First-principles data

[EV93] tetragonal NaPoSe2(101) [I4_1/amd, No. 141], slab thickness = 10.7 Å: density of states within about 0.2 eV of the Fermi level = 0.166 states/eV per atom
[r²SCAN-L] orthorhombic W2MoVS8 [Imm2, No. 44], P-on-S substitution (P_S) (site 3 of 4), site fraction 1/16: density of states within about 0.4 eV of the Fermi level = 0.420 states/eV per atom
[r²SCAN] delafossite LaCuO2 [R-3m, No. 166], Nb-on-Cu substitution (NbCu), site fraction 1/8: net spin moment of the cell = 2 μB, largest spin moment on one atom = 1.404 μB
[SCAN+rVV10] tetragonal RbScO2 [I-42d, No. 122] (remark: doubtful: it includes the strain energy of another functional's geometry): formation energy = -2.99 eV/atom
[HSE12+SOC] La3Au2As4, (010) film, thickness: approx. 8 Å, indexing: ordered cell, substitution: P for outermost As (remark: doubtful: this k-mesh is coarse for a metal): work function = 3.82 eV
[r²SCAN] tetragonal NbFeRh6 [P4/mmm, No. 123]: lattice constant a = 5.415 Å, lattice constant c = 3.818 Å
[PBEsol+DMFT] tetragonal MgNiSi3 [I4mm, No. 107], neutral Si-site vacancy (VSi) (5-fold site), 25-site supercell: largest lasting moment of a d shell in the paramagnet = 0.020 μB, largest instantaneous moment of a d shell = 0.930 μB
[optPBE-vdW] cubic ScCu4In [F-43m, No. 216] (remark: doubtful): density of states within about 0.4 eV of the Fermi level = 0.243 states/eV per atom
[LAK] ZnGaNO [Pmc21], (010) surface, 16.7 Å film: theoretical band gap = 1.56 eV
[r²SCAN+rVV10] monoclinic MnTe2S6 [C2/m, No. 12]: largest spin moment on one atom = 3.067 μB
[HISS] triclinic CaSn2S5 [P-1, No. 2]: theoretical smallest direct gap = 2.154 eV
[LDA] RhIr2Te6 [C2/m] (remark: doubtful: it includes the strain energy of another functional's geometry): formation energy = -0.35 eV/atom
[r²SCAN] rhombohedral K2TlGaF6 [R-3, No. 148], Br-on-F substitution (BrF), site fraction 1/18: mean distance from the doped site to its nearest neighbour = 2.772 Å, change in volume per atom = 3.776 %
[BEEF-vdW] tetragonal Mn4Co5Ni [P4/mmm, No. 123]: density of states within about 0.4 eV of the Fermi level = 1.152 states/eV per atom, spin polarisation near the Fermi level = 17.72 %, largest spin moment on one atom = 2.798 μB
[r²SCAN+rVV10] Co6HfTi2Si6 [Fmmm]: volume = 12.7 Å³/atom
[r²SCAN+D3(BJ)-ATM] rhombohedral Sc2GeSe4 [R3m, No. 160], neutral Sc-site vacancy (VSc) (site 2 of 2), 28-atom supercell, elemental reference states (remark: doubtful: it includes the strain energy of another functional's geometry): formation energy = 4.82 eV
[HISS] monoclinic Ta2CrS5Se [Cm, No. 8], sheet, number of layers: 2 (remark: doubtful): work function = 5.90 eV
[PET-MAD-S 1.6 (machine-learned potential)] tetragonal RuAuZn2 [P4/mmm, No. 123], neutral Zn-site vacancy (VZn), 32-atom supercell, elemental reference states: formation energy = 1.99 eV
[r²SCAN+SOC] tetragonal Ta3Sn [P4/mmm, No. 123], neutral Ta-site vacancy (VTa) (site 1 of 2), 32-site supercell: density of states within about 0.4 eV of the Fermi level = 0.662 states/eV per atom
[optPBE-vdW] monoclinic ordered In0.25Al0.75As0.25Sb0.75(010) [Cm, No. 8], slab thickness = 10.8 Å: theoretical band gap = 0.71 eV
[r²SCAN] tetragonal MoGaO4 [I4_1md, No. 109], neutral Mo-on-Ga antisite (MoGa), 36-atom supercell, elemental reference states: formation energy = 0.18 eV
[r²SCAN+D4] Au5Ag4 [I4/mmm]: density of states within about 0.2 eV of the Fermi level = 0.254 states/eV per atom
[r²SCAN] CuC3NH4I, sheet: theoretical widest gap near the Fermi level = 1.054 eV, theoretical gap between filled and empty levels = 1.054 eV
[r²SCAN] trigonal Ga2AlN3 [P31m, No. 157], neutral Ga-site vacancy (VGa) (site 2 of 2), 36-site supercell: net spin moment of the cell = 3 μB, largest spin moment on one atom = 0.598 μB
[HSE] tetragonal YPt6Ga [P4/mmm, No. 123], Sn-on-Ga substitution (SnGa), site fraction 1/4 (remark: doubtful: it includes the strain energy of another functional's geometry): substitution energy = 0.19 eV
[HSE] CaCo4As2, (100) film, thickness t ≈ 14 Å (ordered-cell indices): magnetic moment = 0.94 μB/atom
[HSE12s] rhombohedral CsReCl6(11-20) [R-3, No. 148], slab thickness = 14.0 Å: largest spin moment on one atom = 1.437 μB
[r²SCAN] triclinic KSn2Se2S2 [P1, No. 1]: electron effective mass = 0.68 m_e
[LDA] BiScO3 [R3c]: electron effective mass = 0.75 m_e
[r²SCAN] spinel ZnGa2O4, vanadium-on-Zn substitution, site fraction 1/4 (remark: doubtful: the run may have ended in a false, metastable or unconverged electronic or spin state): substitution energy = 0.51 eV
[HSE] ordered In0.5Ga0.5Se0.5Te0.5, sheet (remark: doubtful): ionization potential = 5.41 eV
[M06-SX] triclinic W2MoS6 [P1, No. 1], Cl-on-S substitution (ClS) (site 5 of 6), site fraction 1/24 (remark: doubtful): theoretical widest gap near the Fermi level = 1.099 eV